Calculated properties

yttrium scandium tantalum oxide (YScTa₂O₈) (P2, monoclinic); r²SCAN; enthalpy of formation: -3.54 eV atom⁻¹
ZrGeO4 (I41/amd); HSE; enthalpy of formation: -2.65 eV atom⁻¹
titanium iridium germanide (Ti₂IrGe₂) (C2/m, monoclinic); r2SCAN+SOC (remark: doubtful: it includes the strain energy of another functional's geometry); enthalpy of formation: -0.64 eV atom⁻¹
intermetallic NbIr₄Al₅ (P4/mmm, tetragonal); optB88-vdW (remark: doubtful: it includes the strain energy of another functional's geometry); enthalpy of formation: -0.78 eV atom⁻¹
intermetallic Nb₂MoAl (Ama2, orthorhombic); PET-OMAD-S (machine-learned potential); enthalpy of formation: -0.20 eV atom⁻¹
tantalum tungsten rhenium selenide (TaW₂ReSe₈) (Pmm2, orthorhombic); r2SCAN+D3(BJ); enthalpy of formation: -0.59 eV atom⁻¹
intermetallic Pt₄CuAl₃ (Fmmm, orthorhombic); HSE (remark: doubtful: it includes the strain energy of another functional's geometry); enthalpy of formation: -1.02 eV atom⁻¹
GaGe₃C₃N (Pm, monoclinic); DFT-LDA; enthalpy of formation: 0.12 eV atom⁻¹
niobium sulfide (Nb₇S₁₂) (C2/m, monoclinic); rev-vdW-DF2; enthalpy of formation: -1.28 eV atom⁻¹
La8Bi2Sb3AsTe2 (P-1); PET-OMat-S (machine-learned potential); enthalpy of formation: -1.36 eV atom⁻¹
intermetallic Zr₆MnInBi (P6̄, hexagonal); HSE (remark: doubtful: it includes the strain energy of another functional's geometry); enthalpy of formation: -0.08 eV atom⁻¹
intermetallic Pd₈Cu₂In (C2/m, monoclinic); HSE (remark: doubtful: it includes the strain energy of another functional's geometry); enthalpy of formation: -0.32 eV atom⁻¹
Zr4AsN2S (P-6m2); DFT-LDA (remark: doubtful: it includes the strain energy of another functional's geometry); enthalpy of formation: -1.87 eV atom⁻¹
intermetallic Sr₆Cu₅AgZn₆ (P6̄, hexagonal); r2SCAN+D3(BJ); enthalpy of formation: -0.06 eV atom⁻¹
CdSbO₂Cl (P2₁/m, monoclinic); r²SCAN; enthalpy of formation: -1.42 eV atom⁻¹
intermetallic CaHf₂Ir₂ (I4/mmm, tetragonal); r²SCAN; enthalpy of formation: -0.83 eV atom⁻¹
HT-TiPtGe; MACE-MPA-0 (machine-learned potential); enthalpy of formation: -0.82 eV atom⁻¹
Hf₄In₂BN (P3̄m1, trigonal); r²SCAN; enthalpy of formation: -0.82 eV atom⁻¹
intermetallic MgPt₂Al (I4/mmm, tetragonal); GGA-PBEsol; enthalpy of formation: -0.92 eV atom⁻¹
Al₂AsBi (I4̄2d, tetragonal); DFT-LDA; enthalpy of formation: -0.22 eV atom⁻¹
InAlGa₂As₂Sb₂ (Cm, monoclinic); HSE; enthalpy of formation: -0.32 eV atom⁻¹
Co2Ni2Cu3 (R3m); r2SCAN+rVV10 (remark: doubtful: it includes the strain energy of another functional's geometry); enthalpy of formation: 0.05 eV atom⁻¹
rubidium lanthanum selenide (RbLaSe₂) (R3̄m, rhombohedral); GGA-PBEsol; enthalpy of formation: -1.79 eV atom⁻¹
intermetallic Ca₄CuNi (Pmn2₁, orthorhombic); r²SCAN; enthalpy of formation: -0.08 eV atom⁻¹
Co₄Sb₄Te₃S (P1, triclinic); r²SCAN; enthalpy of formation: -0.21 eV atom⁻¹
Zn₅CdBe₂S₄Te₄ (Cm, monoclinic); PET-OMAD-S+D3(BJ) (machine-learned potential); enthalpy of formation: -0.54 eV atom⁻¹
intermetallic Nb₅WGa₂ (P4̄m2, tetragonal); SevenNet-l3i5 (machine-learned potential); enthalpy of formation: -0.18 eV atom⁻¹
tin zinc antimonide (SnZn₂Sb₂) (I4cm, tetragonal); PET-MAD-S 1.6 (machine-learned potential); enthalpy of formation: 0.02 eV atom⁻¹
intermetallic La₄RuIr (Cmmm, orthorhombic); r²SCAN; enthalpy of formation: -0.49 eV atom⁻¹
Cs3CrF6 (Fm-3m); r²SCAN; enthalpy of formation: -3.12 eV atom⁻¹
LiSiGeAs₃ (Cc, monoclinic); HSE; enthalpy of formation: -0.23 eV atom⁻¹
BaPbAlBiO₆ (F4̄3m, cubic); DFT-LDA (remark: doubtful: it includes the strain energy of another functional's geometry); enthalpy of formation: -2.13 eV atom⁻¹